First-principles data

Crystal & Space group & Case & Theory & Remark & Result \\
\hline
F2LaS2Y & P4mm & electrons as charge carriers & HSE06 with spin–orbit coupling & - & Seebeck coefficient at 300 K (doping 1e+18 per cm³) -393 μV/K; Seebeck coefficient at 300 K (doping 1e+19 per cm³) -203 μV/K; Seebeck coefficient at 300 K (doping 1e+20 per cm³) -63 μV/K \\
As2Ca2Cd & Cmc2_1 & - & r2SCAN+rVV10 and r2SCAN & - & elastic constant (C44) 28.0 GPa; elastic constant (C55) 38.4 GPa; elastic constant (C66) 39.8 GPa \\
Ni5Sc & P6/mmm & - & DFT (r2SCAN) & - & strongest Raman line 179 cm-1 \\
Ba2O6SeSr & Fm-3m & - & DFT (r2SCAN) & - & nearest neighbours (Se–O) 1.81 Å; nearest neighbours (Sr–O) 2.38 Å; nearest neighbours (Ba–O) 2.98 Å \\
rhombohedral Bi & R-3m & - & r2SCAN+rVV10 & - & vibrational free energy (50 K) 10 meV/atom; vibrational free energy (100 K) -1 meV/atom; vibrational free energy (200 K) -40 meV/atom; vibrational free energy (298 K) -90 meV/atom; vibrational free energy (600 K) -291 meV/atom; vibrational free energy (1000 K) -618 meV/atom \\
FePSe & P21/c & - & r2SCAN with spin–orbit coupling & The undoped crystal's own electrons and holes change the coefficient by 10 μV/K or more up to 10¹⁸ per cm³ at 300 K, up to 10²⁰ at 600 K and up to 10²⁰ at 900 K, and the second set's often at heavier doping and lower temperature too. Those values, of which some even have their sign reversed, hang on the gap, and on giving electrons and holes the same relaxation time. r2SCAN usually makes a gap too narrow. HSE06 gives these bands a gap of 0.94 eV & undoped Seebeck coefficient (best conducting, 300 K) 158 μV/K; undoped Seebeck coefficient (best conducting, 600 K) 44 μV/K; undoped Seebeck coefficient (best conducting, 900 K) -39 μV/K; undoped Seebeck coefficient (second, 300 K) -95 μV/K; undoped Seebeck coefficient (second, 600 K) -50 μV/K; undoped Seebeck coefficient (second, 900 K) 60 μV/K \\
ZnBeS2 & Cm & - & DFT (r2SCAN) & signs depend on the cell's orientation & piezoelectric stress coefficient (e31) -0.01 C/m²; piezoelectric stress coefficient (e32) 0.00 C/m²; piezoelectric stress coefficient (e33) 0.00 C/m²; piezoelectric stress coefficient (e35) -0.01 C/m² \\
NbSeBr3 & P2/c & electrons & r2SCAN with spin–orbit coupling & The undoped crystal's own electrons and holes change the coefficient by 10 μV/K or more up to 10¹⁹ per cm³ at 900 K, and the second set's often at heavier doping and lower temperature too. Those values hang on the gap, and on giving electrons and holes the same relaxation time. r2SCAN usually makes a gap too narrow. HSE06 gives these bands a gap of 1.68 eV & highest power factor over relaxation time (300 K) 7.4 ×10¹⁰ W/(m K² s); highest power factor over relaxation time (600 K) 11 ×10¹⁰ W/(m K² s); highest power factor over relaxation time (900 K) 12 ×10¹⁰ W/(m K² s) \\
FLuS & R-3m & - & DFT (r2SCAN) & - & mean longitudinal polar phonon 41 meV \\
H2O7Ti3 & C2/m & hole carriers & r2SCAN with spin–orbit coupling & The holes are so heavy that they may hop rather than move in bands, which the calculation assumes & Seebeck coefficient at 600 K (doping 1e+18 per cm³) 844 μV/K; Seebeck coefficient at 600 K (doping 1e+19 per cm³) 645 μV/K; Seebeck coefficient at 600 K (doping 1e+20 per cm³) 447 μV/K; Seebeck coefficient at 600 K (doping 1e+21 per cm³) 249 μV/K \\
Br2Cl2U & C2/m & - & r2SCAN+rVV10 & - & mean phonon frequency (U) 101 cm-1; mean phonon frequency (Br) 100 cm-1; mean phonon frequency (Cl) 174 cm-1 \\
ferroelectric LiO3Ta & R3c & hole carriers & HSE06 with spin–orbit coupling & - & Seebeck coefficient at 900 K (doping 1e+18 per cm³) 888 μV/K; Seebeck coefficient at 900 K (doping 1e+19 per cm³) 690 μV/K; Seebeck coefficient at 900 K (doping 1e+20 per cm³) 492 μV/K; Seebeck coefficient at 900 K (doping 1e+21 per cm³) 296 μV/K \\
AlPSi & P3m1 & - & hybrid DFT (HSE06) & - & electronic permittivity 8.66; refractive index 2.94; birefringence 0.009; reflectance below the gap 0.243; electronic polarisability 10.6 Å³ per formula unit \\
F4MoNa2O2 & P2_1/c & - & DFT (r2SCAN) & - & vibrational free energy (50 K) 56 meV/atom; vibrational free energy (100 K) 53 meV/atom; vibrational free energy (200 K) 40 meV/atom; vibrational free energy (298 K) 18 meV/atom; vibrational free energy (600 K) -86 meV/atom; vibrational free energy (1000 K) -282 meV/atom \\
MgZnS2 & Pmc21 & at 300 K & DFT (r2SCAN) & - & lattice thermal conductivity (a) 16 W/(m K); lattice thermal conductivity (b) 12 W/(m K); lattice thermal conductivity (c) 14 W/(m K) \\
N2O3Ti3 & Cm & - & DFT (r2SCAN) & - & elastic constant (C11) 328 GPa; elastic constant (C12) 160 GPa; elastic constant (C13) 80.2 GPa; elastic constant (C22) 363 GPa; elastic constant (C23) 152 GPa; elastic constant (C33) 329 GPa \\